Simulation summary

Cu3NiO5 (space group C2/c, no. 15)
functional: hybrid DFT (HSE06)
formation energy per atom: -0.64 eV atom⁻¹

MnHfN2 (space group P3m1, no. 156)
functional: r2SCAN+U
rigidity modulus: 75 GPa
Young modulus: 199 GPa